Calculated properties

crystal & space group & case & functional & remark & result \\
\hline
aqueous-phase Si–Si bond scission by water (aided by HF) in the SiH(SiH$_3$)$_2$-SiH$_3$ cluster model of Si & - & extra explicit H2O: 3, etchant: 1 mol/L, pathway: direct, no adduct & ωB97M-V/C-PCM//B3LYP-D4 & this method missed its lab check & Gibbs free energy of the reactant complex relative to the separated reactants at 25 °C 35.2 kJ/mol; Gibbs free energy of the transition state (Si–O formation, Si–Si cleavage and 5 H transfers) relative to the separated reactants at 25 °C 166.7 kJ/mol; ΔG(separated reactants → product complex) at 25 °C -23.1 kJ/mol \\
vacant O site with 2 N occupying 2 adjacent O sites, near the amorphous Al$_2$O$_3$/amorphous InGa$_3$Zn$_2$O$_8$ interface & - & z = 0.3 Å into amorphous InGa$_3$Zn$_2$O$_8$, with z = 0 at interface 1 & TASK & one site in one model; one charge is only metastable; the same calculation in HSE06 missed its lab check & E$_t$ − E$_v$ (0/-1), a-InGa$_3$Zn$_2$O$_8$ 2.92 eV \\
an isolated pair of neutral Cl and Sb atoms & - & lowest electronic state found, relative to the separate atoms & scalar-relativistic Hartree-Fock & not checked against measurements & interaction energy at a separation of 0.25 Å 9090.1 eV; interaction energy at a separation of 0.3 Å 6078.4 eV; interaction energy at a separation of 0.35 Å 4137.8 eV; interaction energy at a separation of 0.4 Å 2907.2 eV; interaction energy at a separation of 0.45 Å 2112.5 eV; interaction energy at a separation of 0.5 Å 1580.8 eV \\
gaseous FeCl2 & - & name: iron dichloride & ωB97M-V//ωB97X-D3(BJ) & not checked against measurements & vertical ionisation energy (VIE) 10.54 eV; IE_ad 10.37 eV; electron affinity (vertical) 2.09 eV; adiabatic electron affinity E$_{ea}$ 2.13 eV; anion vertical detachment energy 2.18 eV \\
amorphous HfO$_2$ with 6.7 OH/nm² after adsorption of 5.0 HF/nm² & - & removal of one surface atom as H2O(g), surface unit cell of 1.20 nm² & rev-vdW-DF2//r2SCAN+rVV10 & not checked against measurements; a rebuilt layer, which a real surface needn't reach; an upper bound; one patch of a glass that a learned potential made & ΔE$_{removal}$ at the most favorable site found, with any ligands drawn from the surface 0.72 eV \\
one Co atom on free-standing graphene with a divacancy rebuilt as three pentagons and three heptagons & - & where it lands & r2SCAN+rVV10 & - & electrons lost by Co according to Bader charge analysis 0.71 e; distance of closest approach between Co and C atoms 1.82 Å \\
gas-phase reaction SiH3(NiPr2) + H2O → SiH3(OH) + HNiPr2 & - & - & ωB97M(2)//PBE0-D3(BJ) & not checked against measurements; the barrier from the reactants' complex may be much higher & enthalpy of activation at 298 K (one step, relative to separated reactants) 71.4 kJ/mol \\
isolated neutral Ta–Re atom pair & - & ΔE = E$_{pair}$ − ΣE_atom, lowest electronic state identified & scalar-relativistic PBE0 & not checked against measurements; lacks spin-orbit coupling, which matters here & interaction energy at a separation of 1.1 Å 155.6 eV; interaction energy at a separation of 1.2 Å 91.56 eV; interaction energy at a separation of 1.3 Å 52.60 eV; interaction energy at a separation of 1.4 Å 28.76 eV; interaction energy at a separation of 1.5 Å 14.31 eV; interaction energy at a separation of 1.6 Å 5.727 eV \\
displacement of 2 H$_2$O from [Zr(OH)$_2$(H$_2$O)$_6$]²⁺(aq) by C$_2$H$_2$O$_4$(aq) to form [Zr(C$_2$O$_4$)(H$_2$O)$_6$]²⁺(aq) & - & ligand, in any protonation state: oxalate & PBE0-D3(BJ)/SMD//B3LYP-D4 with no outer waters & not checked against measurements, and ωB97M-V/SMD's mean absolute error on binding constants is 8.1 log units & decimal logarithm of the equilibrium constant K at 25 °C 10.8 \\
beta-Ga2O3 & C2/m & Li on Ga's site, on the Ga site with 4 O neighbours at a mean 1.84 Å, net spin 1 μB at charge -1 and 0 μB at charge -2, in a metastable form at charge -2 & r2SCAN + one-dimensional multiphonon theory with HSE06 coupling & the host also self-traps holes; from an extrapolated curve; other routes probably dominate; such values missed their lab check badly, and real capture can be far faster & direct NMP hole capture cross section, 300 K, charge state -2 5.8e-15 cm² \\
Ni(PF$_3$)$_3$* → Ni(PF$_3$)$_2$* + PF$_3$* on Ni-terminated δ-Ni$_2$Si(100) (b < a < c) & - & - & rev-vdW-DF2 & a reactant or product has no intact minimum & length of the breaking Ni-P bond in the transition state 2.64 Å; ν‡ (magnitude of the imaginary frequency, fixed slab) 59 cm^-1; net Bader charge of the adsorbate at the transition state -0.28 e \\
SiOCN (amorphous, 11 at% H, model formula Si$_{40}$O$_{40}$N$_{18}$C$_{10}$H$_{14}$) & - & reaction Si-N + NH3 → Si-NH2 + H-N of one molecule with one Si-N bond, at one 1.8 Å bond picked for a low transition state, with the attacked Si bonded to 1 O, 2 N and 1 C, and the leaving N to 3 Si at angles of 111° and 131° to the bond, at the transition state & r2SCAN+rVV10 & the glass is a bond-switching model & separation between the Si under attack and the departing N 2.69 Å; distance of the molecule's nitrogen atom from the attacked silicon atom 1.84 Å; distance of the transferred hydrogen atom from the molecule's nitrogen atom 1.03 Å; distance d(N–H) between the leaving and transferred atoms 2.03 Å \\
gaseous InMe(AsH3) & - & name: (arsine)(methyl)indium & ωB97X-D3(BJ) & - & In-C internuclear distance 2.252 Å; In-As internuclear distance 3.270 Å; angle subtended at In by As and C 72 ° \\
loss of Br⁻ from NHBr on gas-phase electron attachment to leave neutral NH & - & - & CCSD(T)//ωB97X-D3(BJ) & not checked against measurements & E$_{th}$ (thermochemical, 0 K) -1.17 eV \\
TiGe$_2$ & Fddd, no. 70 & shear displacement by [010] across the (001) plane, interplanar spacing at the slip plane 2.19 Å, lattice parameters b < a < c & RPBE on r2SCAN geometries & not checked against measurements & γ$_{us}$ (normal relaxation only) 1342 mJ/m² \\
PH3 adsorbed on Ru(0001), with a quarter layer of O in hcp hollows (2×2) & - & coverage 0.99 per nm², intact & vdW-DF2 & at best metastable, as a reacted form is lower in r2SCAN+rVV10 & shortest P_ads–Ru_surf bond distance 2.41 Å \\
rutile GeO$_2$ & P4$_2$/mnm, no. 136 & diffusion of the $\mathrm{Si_{Ge}}$-$\mathrm{V_{Ge}}$ complex, path: the lowest for long-range travel along one line, charge -4 & r2SCAN & a rival form or path lies close; not checked against measurements & lowest principal value of the migration dipole tensor, P$_{saddle}$ − ⟨P$_{ground}$⟩ with the ground state averaged over its orientations (positive when it dilates the lattice) -3.6 eV; middle principal value of the elastic dipole difference between the transition state and the orientational average of the ground state, positive for expansion 7.5 eV; largest eigenvalue of ΔP$_{ij}$ = P$_{ij}$(saddle) − ⟨P$_{ij}$(ground state)⟩ averaged over orientations (positive for lattice expansion) 22.0 eV \\
surface decomposition of HCN* to CH* + N* on the Si termination of NiSi$_2$(111) & - & - & harmonic transition-state theory on rev-vdW-DF2 & this method missed its lab check on barriers; only an estimate, as no saddle converged & log10 k$_f$(200 °C) in s⁻¹ -9.1; log10 k$_f$(300 °C) in s⁻¹ -5.2; log10 k$_f$(400 °C) in s⁻¹ -2.5; log10(k$_{rev}$/s⁻¹) at 300 °C, per site at unit coverages 2.6; log10 of the reactive sticking coefficient at 300 °C -15.1 \\
amorphous multicomponent oxide with In, Ga and Zn cations in a mole ratio of 3:1:1 & - & O atom (bonded to 4 In at 2.12 to 2.31 Å), quenched structure 3, no defects & HSE06 on r2SCAN geometries & such values missed their lab check; a learned potential made the glass & ¹⁷O quadrupolar coupling constant C_Q 6.03 MHz \\
an interstitial O2 molecule in amorphous In-Ga-Zn oxide (In:Ga:Zn = 1:2:1) & - & at a site beside a void where it rests at charge 0 as a triplet O2 molecule, with O bonded to no metal, and O bonded to Zn at 2.46 Å, Fermi level at the conduction band minimum, against O2 gas & HSE06 & a learned potential made the glass; not checked against measurements, and a related check on crystals missed; without dispersion; one site in one model & energy required to form the defect in charge state 0 0.66 eV; energy required to form the defect in charge state -1 0.12 eV; energy required to form the defect in charge state -2 -0.49 eV \\
Cp adsorbed on Si-terminated PtSi(011) (axes b < a < c) & - & - & r2SCAN+rVV10//rev-vdW-DF2 & the same calculation in rev-vdW-DF2 missed its lab check & formation energy w.r.t. CH$_4$(g) + H$_2$(g) 5.26 eV \\
near-interface oxygen vacancy in a-HfO$_2$/a-InGaZnO$_4$ & - & at a depth of 2.4 Å in amorphous InGaZnO$_4$ from interface 1, with 1 Ga, 2 In and 1 Zn nearest neighbors & HISS & one site in one model; shallow levels aren't counted; includes a wider rearrangement of the stack; a lower structure may be missing & q for E$_{VBM}$ ≤ E$_F$ ≤ E$_{CBM}$ in a-InGaZnO$_4$ 2 e \\
surface decomposition of CH$_3$C(C)CH$_2$* to CH$_3$C(C)CH* + H* on the Al termination of Al$_3$Ti(110) & - & - & harmonic transition-state theory on r2SCAN+rVV10//rev-vdW-DF2 & the same calculation in rev-vdW-DF2 missed its lab check on barriers & log10 k$_f$(200 °C) in s⁻¹ 1.9; log10 k$_f$(300 °C) in s⁻¹ 4.0; log10 k$_f$(400 °C) in s⁻¹ 5.5; log10(k$_{rev}$/s⁻¹) at 300 °C, per site at unit coverages 3.0 \\
the gas-phase ion-pair formation e⁻ + ZrCp(OH)3 → ZrCp(OH)2⁺ + OH⁻ + e⁻ & - & - & r2SCAN-D4//ωB97X-D3(BJ) & not checked against measurements & E$_{th}$ (thermochemical, 0 K) 9.32 eV \\
amorphous In-Ga-Zn oxide (In:Ga:Zn = 10:1:1) & - & In atom (bonded to 5 O; to 6 O without the defect; 2.71 Å from the defect) at an O vacancy (charge +2; the missing O was bonded to 4 In; nearest metals In at 2.1 Å, In at 2.3 Å, In at 2.7 Å, In at 2.9 Å and In at 3.2 Å) & LAK on r2SCAN geometries & such values missed their lab check, which had only other elements; a learned potential made the glass & ¹¹⁵In quadrupolar coupling constant C_Q -130 MHz \\
amorphous Al$_2$O$_3$ with 7.2×10¹⁴ OH/cm² & - & reaction O-H* + Hf(MeCp)2Me2 → O-Hf(MeCp)2Me* + CH4 (Hf(MeCp)2Me2 = dimethylbis(methylcyclopentadienyl)hafnium), 2.22 nm² surface unit cell & ωB97M-V//r2SCAN+rVV10 & r2SCAN+rVV10 missed its lab check on barriers; one patch of a glass that a learned potential made; the slab has a lower form & saddle-point energy relative to the isolated reactants -0.70 eV \\
Ni dissolved interstitially in low-k organosilicate glass (SiCOH) with two CH3 groups for every three Si & - & E$_F$ = (E$_{VBM}$ + E$_{CBM}$)/2 & DD-PBE0 on r2SCAN geometries & not checked against measurements; the glass is a bond-switching model; a higher charge may be more stable & preferred charge state 1 e \\
amorphous Ta$_4$N with one added Ti atom & - & relaxed from the largest voids, site-averaged & r2SCAN & a learned potential made the glass & Bader effective charge of Ti at the easiest hop's saddle, positive for electron loss 1.04 e; Bader volume of Ti at the saddle point of the lowest-barrier hop 11.2 Å^3; magnetic moment of Ti at the saddle point of the lowest-barrier hop 0.0 μB; nearest-neighbour distance of Ti at the saddle point of the lowest-barrier hop 2.15 Å \\
O vacancy in amorphous In–Ga–O with a cation ratio In:Ga of 2:1 & - & - & HSE06 (relaxed in HSE06) & a learned potential made the glass; not checked against measurements; the RPA puts such levels lower in energy; some of its traps are shallow in r2SCAN, and may ionise in a larger cell & sample-to-sample standard deviation of the +2/0 charge-state transition level, between the ground-state sites of each charge 0.09 eV \\
BCl$_3$ on the clean bixbyite In$_2$O$_3$(111) surface & - & coverage 0.56 per nm², reacted: split into BCl2 (on O) and Cl (on In), 1 B-Cl bond opened & RPBE-D3//r2SCAN+rVV10 & not checked against measurements; other products may be lower & reactive adsorption energy from the gas (negative if exothermic) -2.76 eV \\
cleavage of the IrCl–NH$_2$ bond in gas-phase IrCl(NH$_2$) & - & - & r2SCAN-D4//ωB97X-D3(BJ) & not checked against measurements; a ground state's spin is unsure & bond dissociation energy D_0 3.58 eV \\
the gas-phase reaction Si(NH2)(OMe)3 → Si(OMe)3 + NH2 & - & - & a collision-limit estimate on r2SCAN-D4//PBE0-D3(BJ) & not checked against measurements & maximum possible log10 k∞ at 200 °C, k∞ in s⁻¹ -31.4; maximum possible log10 k∞ at 300 °C, k∞ in s⁻¹ -22.8; maximum possible log10 k∞ at 400 °C, k∞ in s⁻¹ -16.7 \\